Computed values

Ge$_{2}$Sn$_{7}$C (Imm2, no. 44) was studied in PBEsol, where its computed band gap E$_{g}$ equals 0.00 eV.

Within HSE06, RuCoNi2Si8 (R-3m) is found to have a computed band gap E$_{g}$ of 0.00 eV.

Within MACE-MPA-0 (machine-learned potential), Co$_{4}$Pd (R-3m, no. 166) is found to have a lowest zone-center optical phonon frequency (negative if imaginary) of 79.97 cm-1.

Within PBEsol, InGaAlSb$_{3}$ (Cm, no. 8) (uniaxial strain ε = +3% along [001]) is found to have a mean atomic volume of 30.9 Å3/atom.